hexagonal zinc telluride (#186) (+0.5% (0001) biaxial strain) was studied in PBE (remark: doubtful), where its low-frequency dielectric constant equals 11.7. Experimentally, unstrained ZnTe (zincblende, F-43m) has a static permittivity of 10.1 (single crystal).

CuAu-ordered In₀.₅Ga₀.₅Sb was studied in LDA, where its B0 equals 50 GPa.

Within GW (G0W0@PBE), ordered In₀.₅Ga₀.₅P (#156) is found to have a calculated electronic band gap of 1.39 eV. When In0.5Ga0.5P (alloy) is measured, the band gap is 1.99 eV (13 K, direct).

TiW₂Ge₃Si₃ (#8) was studied in PET-OMAD-S (machine-learned potential) (remark: without LO-TO splitting), where its ω_max(Γ) equals 368 cm⁻¹.

Cr₆ZnGeC₂ (#123) was studied in MACE-MPA-0 (machine-learned potential), where its B0 equals 180 GPa.

Si (silicon) (#166) (under 10 GPa pressure) was studied in SCC-DFTB (tight binding), where its D(E) averaged from about 0.4 eV below to about 0.4 eV above EF equals 0.469 states/eV per atom and its ΔH relative to Pm3̄m equals -4.11 meV per atom.

Within LDA, WAs₂O₇ (#14) (ε_biax = +2.4% in the (010) plane, all other strains zero) (remark: doubtful) is found to have a hole effective mass (harmonic mean over directions) of 2.221 m_0.

Within r2SCAN, Sr2MgGe2O7 (P-421m) (+0.5% uniaxial strain along [001]) is found to have a calculated electronic band gap of 4.32 eV.